At the r²SCAN level, GdAuSn (P63mc) shows a total magnetic moment per atom of 0.00 Bohr magnetons per atom.
At the r²SCAN level, MnPd4PtP (P4/mmm) shows a total magnetic moment per atom of 0.66 Bohr magnetons per atom.
According to r²SCAN+U, CaV3O5 (P21/m) has a total magnetic moment per atom of 0.00 Bohr magnetons per atom.
According to r²SCAN, K2Ni2NpS4 (C2/m) has a total magnetic moment per atom of 0.00 Bohr magnetons per atom.
According to r²SCAN, CaMn2As2 (I4/mmm) has a total magnetic moment per atom of 0.00 Bohr magnetons per atom.
According to r²SCAN, YMg (P4/nmm) has a total magnetic moment per atom of 0.00 Bohr magnetons per atom.
At the r²SCAN level, Ni5Se8 (F-43m) shows a total magnetic moment per atom of 0.00 Bohr magnetons per atom.
At the r²SCAN level, ZrFeAl2 (P21/m) shows a total magnetic moment per atom of 0.00 Bohr magnetons per atom.